Calculated properties

[PET-OMat-S (machine-learned potential)] ordered Ga0.8In0.2N in No. 71: B0 = 185 GPa
[DFT (PBE)] Au4Co4YLaAs4 in No. 6: calculated band gap Eg = 0.00 eV
[rev-vdW-DF2] ordered W0.5Mo0.5N in No. 25: N(E) within ~0.2 eV of EF = 0.529 states/eV per atom, average electron speed at the Fermi level = 5.416 10⁵ m/s
[DFT (PBE)] ScInN2 in P4/mmm, at 3 GPa: a = 3.238 angstrom, c lattice constant = 4.631 angstrom, ρ_calc = 6.421 g/cm3, average nearest-neighbor distance ⟨dNN⟩ = 2.290 angstrom, minimum first-shell coordination distance d_min of In = 2.290 angstrom, d_max from In to its first coordination shell = 2.316 angstrom